Computed values

## Mo(CH3NCH2)(N(CH3)2) adsorbed on Mo(111)
rev-vdW-DF2 results
remark: this method missed its lab check
formation energy (reference phases: Mo(s), CH4(g), NH3(g), H2(g)): 1.34 eV

## pristine am-InGaZnO4 surface, Si atom (in a molecule with no bond to the surface; bonded to 3 H and Si; one of 2 alike) of intact adsorbed Si2H6, adsorption density 0.86 nm⁻²
HSE06 ΔSCF on r²SCAN+rVV10 geometries results
remark: its lab check passed, but had no case like this; one small patch, and a learned potential made the glass; at best metastable, as a reacted form is lower
Si 2p3/2 XPS peak position on a binding-energy scale zeroed at the adsorbate-free surface's vacuum level and calibrated with one measured line: 106.02 eV

## OH-terminated amorphous SiO2 (4.1 OH nm⁻²), band of the antisymmetric deformation of SiH3 bonded to O (2 modes per cell) at the reacting site after the step O-H* + SiH3(NiPr2) → O-SiH3* + HNiPr2, A_cell = 1.5 nm²
PBEsol results
remark: not checked against measurements; one small patch, and a learned potential made the glass; the product may have lower forms; rough, from few k-points
infrared band strength per cell, summed over the two in-plane axes: 49 km/mol

## amorphous HfO2 surface at a coverage of 6.7 OH per nm², F atom (bonded to W) of intact adsorbed WF6, adsorption density 0.84 nm⁻²
r²SCAN on r²SCAN+rVV10 geometries results
remark: one small patch, and a learned potential made the glass; partly dissociated, with a bond stretched by over 18%; a bond of the surface opens
ground-state Bader charge of F: -0.67 e
atoms-in-molecules (AIM) charge on F with the core vacancy present and its charge counted: 0.01 e
adsorbate's uptake of Bader electrons in response to core ionisation (overstates the charge transfer): 0.16

## inward diffusion of N at the Ru(10-10) surface, 1.4 N atoms/nm², from its most stable site up to 2.15 Å deep to that 2.15 to 4.3 Å deep
RPBE on rescaled rev-vdW-DF2 geometries results
overall activation energy (no ZPE): 2.10 eV

## bare Si(100) slab with p(2×2) dimer buckling, C atom (in C4H10AlO; bonded to 3 H and C; one of 2 alike) of reacted AlMe2(OiPr) (split into C4H10AlO (on Si) and CH3 (on Si)), adsorption density 0.85 nm⁻²
r²SCAN on r²SCAN+rVV10 geometries results
remark: other products may be lower
ground-state Bader charge of C: 0.07 e
atoms-in-molecules (AIM) charge on C with the core vacancy present and its charge counted: -1.13 e
adsorbate's uptake of Bader electrons in response to core ionisation (overstates the charge transfer): 0.18
range of initial-state C 1s core-level shifts among like atoms (max − min): 0.33 eV